First-principles data

compound	symmetry	system	method	remark	result
Mo₃Fe₂O₁₂	R-3c	-	r2SCAN+U	-	average volume per atom 18 Å^3/atom
WIn₂O₄(012)	P2₁2₁2₁	-	r2SCAN+rVV10	perhaps lowered by a distortion	surface energy γ 0.4 J/m2
Al₄RuFe	F222	-	DFT-HSE06	-	computed smallest direct gap 0.84 eV
CaAl4SiN6	P21	(001) surface	DFT-r2SCAN	-	VBM depth below vacuum 4.3 eV
BaSr2Sc6Zr6Sb6S3	Immm	-	DFT-PBEsol	-	ρ 5.75 g/cm³; ΔE vs. competing phases 40 meV per atom; DOS(EF) 0.67 per eV per atom
Cu₃O₄(100)	Cmmm	-	r2SCAN+U+rVV10	-	workfunction 6.7 eV
SrLuMgGa2S6F	P312	(2-1-12) surface	r2SCAN+rVV10	perhaps lowered by a distortion	surface energy γ 0.6 J/m2
Tl₂Ge₂O₇(110)	C2/m	-	DFT-r2SCAN	-	surface energy γ 0.7 J/m2